Computed values

PET-OMat-S (machine-learned potential) run on AlW7 in P4/mmm finished: shear modulus (Hill average) = 100.7 GPa, Young's modulus (Hill average) = 267.9 GPa, elastic constant C11 = 415.1 GPa, elastic constant C12 = 166.8 GPa, elastic constant C13 = 210.3 GPa, elastic constant C33 = 357.0 GPa
DFT (r2SCAN) run on BaIn in Pm3̄m, no. 221 finished: density of states within about 0.4 eV of the Fermi level = 0.722 states/eV per atom, energy relative to the P-1 structure = 57.04 meV/atom
DFT (PBEsol) run on ScPtNS in P4/mmm, no. 123 finished: bulk modulus = 173 GPa
DFT (r2SCAN) run on Fe₂CoNiGe₈ in Immm, no. 71 finished: energy of formation = 0.1 eV/atom